Simulation summary

| crystal | space group | method | heat of formation [eV/atom] |
|---|---|---|---|
| Ni21P6Sb2 | Fm-3m | r²SCAN | -0.38 |
| Pr6ZnN4 | Cmcm | r²SCAN | -1.14 |
| CuSc8Al7F48 | P-1 | r²SCAN | -3.92 |
| CaPb2 | I41/amd | r2SCAN+rVV10 | -0.46 |
| Zr4SnSi7 | P-1 | r²SCAN | -0.55 |
| Al2SmZn2 | I4/mmm | r²SCAN | -0.50 |
| MnRu3 | P63/mmc | OFR2 | 0.00 |
| Rh3Se8 | R-3 | r²SCAN | -0.46 |
| Hf12N7Ti | R-3 | GGA-PBEsol | -1.32 |
| Rb5DyO4 | Pmmn | r²SCAN | -1.82 |
| PbMg8Cd7Se8S8 | Cm | HSEsol | -1.08 |
| AgCa3O32P8V4 | C2/m | r2SCAN+U | -2.60 |
| SnSr | Cmcm | r²SCAN | -0.80 |
| CaLa2O6Sn | R-3 | r²SCAN | -3.10 |
| Pr2H4Te | R-3m | r²SCAN | -0.97 |
| Hf4C3 | C2/c | r²SCAN | -0.99 |
| InS2Y | R-3m | r2SCAN+rVV10 | -1.63 |
| Hf6CN2 | C2/m | r²SCAN | -1.11 |
| Ca2GaNPb | P21/m | r²SCAN | -0.55 |
| HgLi2O4Si | Pmn21 | r²SCAN | -2.14 |
| ordered Hf0.5Zr1.5C | P-3m1 | r²SCAN | -0.70 |
| Ag3SiTe4 | I-42m | r2SCAN+rVV10 | -0.05 |
| F6GaKZn | P312 | r²SCAN | -2.88 |
| CuLiSb | F-43m | r²SCAN | -0.35 |
| zinc blende beryllium selenide | F-43m | r²SCAN | -0.94 |
| Br2C2N2O2 | P212121 | r2SCAN+rVV10 | 0.22 |
| As2CaP | C2/m | r²SCAN | -0.69 |
| N4TiZr4 | C2/m | r²SCAN | -1.71 |
| Cu2ZnGeTe2S2 | C2 | r²SCAN | -0.36 |
| O5Sr3Ti | I4/mcm | r²SCAN | -3.20 |
| MgRuO4 | P2/c | r²SCAN | -1.60 |
| CdPt2 | I41/amd | r²SCAN | -0.30 |